Calculated properties

When cubic SrCu₃Mn₄O₁₂ [Im3̄] is calculated with PBE, the ρ is 5.93 g cm⁻³, the ΔE vs. competing phases is 32 meV/atom and the cohesive energy is 4.74 eV per atom.

We ran r²SCAN+rVV10 on monoclinic Te₃O₈ [C2] and found that its total magnetic moment per atom is 0.00 μB per atom.

We ran r²SCAN on MnPdBi [F-43m] and found that its atomic volume is 21.5 Å^3/atom.

When Hg5Al2I2Br6 [P-1] is calculated with HSE06, the computed band gap is 1.53 eV.

We ran HSE06 on tetragonal Sr₂ScPaO₆ [I4/m] and found that its computed minimum direct band gap is 5.55 eV.

When monoclinic CaBe(CO₃)₂ [C2] (gap: HSE06) is calculated with the Bethe-Salpeter equation (on r²SCAN's bands), the BSE binding energy of the lowest singlet exciton is 3.109 eV, the energy offset ΔE of the lowest optically bright exciton from the lowest singlet state is 1555 meV and the singlet–triplet energy gap ΔEST is 333.1 meV.

We ran r²SCAN+rVV10 on monoclinic RbAgF₅ [P2₁] and found that its formation energy is -1.69 eV per atom.

We ran r²SCAN on rhombohedral Cs₂AgF [R3̄m] and found that its ρ is 4.37 g cm⁻³, its ΔE vs. competing phases is 136 meV/atom and its cohesive energy is 2.57 eV per atom.

We ran r²SCAN on orthorhombic LiIrPb [Pnma] and found that its total magnetic moment per atom is 0.00 μB per atom.

When tetragonal KW₂O₆ [P4/mmm] is calculated with r²SCAN, the computed band gap is 0.00 eV.

When monoclinic Li₂NiO₂F [C2/m] is calculated with r²SCAN+U, the atomic volume is 8.2 Å^3/atom.

When triclinic P₄S₅I₂ [P1] is calculated with r²SCAN+rVV10, the ρ is 2.79 g cm⁻³, the ΔE vs. competing phases is 88 meV/atom and the cohesive energy is 3.04 eV per atom.

We ran r²SCAN on NaAgF6 [R-3] and found that its ρ is 3.66 g cm⁻³, its ΔE vs. competing phases is -6 meV/atom and its cohesive energy is 2.59 eV per atom.

When tetragonal GdSF (gadolinium fluorosulfide) [P4/nmm] is calculated with r²SCAN, the ρ is 6.86 g cm⁻³, the ΔE vs. competing phases is -38 meV/atom and the cohesive energy is 5.93 eV per atom. In the lab, it shows a density of 6.85 g/cm³ (tetragonal PbFCl type, X-ray density).

We ran r²SCAN+rVV10 on LiMn2Br2Cl4 [P1] and found that its atomic volume is 22.8 Å^3/atom.

When tetragonal TiRuO₄ [P4̄2₁m] is calculated with r²SCAN+U, the maximum local magnetic moment is 0.98 μ_B, the Js is 0.00 T and the E(lowest non-FM order) − E(FM) is -156 meV per magnetic atom.

When FeBr2·2H2O [Cm] is calculated with r²SCAN+U+rVV10, the computed minimum direct band gap is 3.07 eV.

We ran PBEsol on Sr2LuGaO5 [Ima2] and found that its total magnetic moment per atom is 0.00 μB per atom.

We ran r²SCAN+U on triclinic Li₃FeSiO₅ [P1] and found that its formation energy is -2.36 eV per atom.

We ran r²SCAN+rVV10 on RbAlF4 [Cmcm] and found that its bulk modulus B is 41 GPa.

We ran spin-polarised G0W0@HSE06 (with PBE+U's spin-orbit coupling added) on orthorhombic CdMn₂O₃ [Immm] and found that its exchange splitting of the conduction band minimum from G0W0 on top of HSE06 including spin-orbit coupling is 0.00 eV and its HSE06+G0W0 band gap with spin-orbit coupling is 2.01 eV.

We ran r²SCAN on MnNi3CuZn [C2] and found that its formation energy is -0.10 eV per atom.

When orthorhombic Cu₂GeTe₃ (copper germanium telluride) [Imm2] is calculated with HSE06, the ρ is 5.95 g cm⁻³ and the ΔE vs. competing phases is -6 meV/atom. In experiments on Cu2GeTe3 (phase not stated), the density is 5.92 g/cm³.

We ran r²SCAN on tetragonal BaAl₂GeSi [I4mm] and found that its atomic volume is 23.4 Å^3/atom.